Crystal  Space group  Method  Remark  Result
Cu2GeS3TeZn  Cm, #8  HISS  -  harmonic average of the effective mass of holes over crystal directions 0.406 m_0
BaNiZnF6 (barium nickel zinc fluoride)  P312, #149  LDA+U  doubtful  harmonic average of the effective mass of holes over crystal directions 8.161 m_0
MgGa2SnN4 (magnesium gallium tin nitride)  Pmm2, #25  PBEsol  doubtful  harmonic average of the effective mass of holes over crystal directions 1.210 m_0
Ba2ZnO3 (barium zinc oxide)  Pnma, #62  LDA  -  harmonic average of the effective mass of holes over crystal directions 1.384 m_0
CaSnSe2 (calcium tin selenide)  R-3m, #166  LDA  -  harmonic average of the effective mass of holes over crystal directions 0.220 m_0; VRH shear modulus G 31.97 GPa; E_Hill 80.92 GPa; C11 94.51 GPa; C12 29.40 GPa
Cs2Ge2O3  R-3m  GAM  -  harmonic average of the effective mass of holes over crystal directions 0.287 m_0; VRH shear modulus G 16.87 GPa; E_Hill 40.79 GPa; C11 82.98 GPa; C12 20.54 GPa
In6AlP7 (indium aluminum phosphide)  I-4m2, #119  r²SCAN  -  harmonic average of the effective mass of holes over crystal directions 0.211 m_0
BaTa2Se6 (barium tantalum selenide)  P-31m, #162  LDA  -  harmonic average of the effective mass of holes over crystal directions 0.257 m_0; C11 78.22 GPa; C12 56.65 GPa; C13 25.40 GPa; C33 43.86 GPa
Y3Sc2Ga2N7  R-3m  PBEsol  -  harmonic average of the effective mass of holes over crystal directions 0.604 m_0; VRH shear modulus G 83.27 GPa; E_Hill 218.0 GPa; C11 335.3 GPa; C12 137.6 GPa
CdGe2O8Zn3  R-3m, #166  BLYP  -  harmonic average of the effective mass of holes over crystal directions 1.339 m_0
Ba4P2S  Cmce, #64  r²SCAN  -  harmonic average of the effective mass of holes over crystal directions 0.630 m_0; highest phonon frequency at q = 0 for the cell used in the calculation 291.5 1/cm
Cs2ThSnS4 (cesium thorium tin sulfide)  P2/m, #10  r2SCAN+SOC  doubtful  harmonic average of the effective mass of holes over crystal directions 0.493 m_0